At the LAK on r²SCAN geometries level, a Zn atom (neighbours O at 1.88, 1.97 and 1.98 Å; H at 1.74 Å; nearest metal In at 2.99 Å; 1.74 Å from the defect) at an O vacancy holding one H (charge +1; as H on metal; the missing O was bonded to 1 In, 1 Ga and 1 Zn; nearest metals In at 2.0 Å, Zn at 2.0 Å, Ga at 3.4 Å, In at 3.6 Å and Zn at 4.1 Å) in low-density amorphous InGaZnO4 (4.75 g/cm³) (remark: such values missed their lab check; a learned potential made the glass) shows a ⁶⁷Zn NQCC (C_Q) of -19.4 MHz and an asymmetry parameter η of the electric field gradient tensor of 0.81.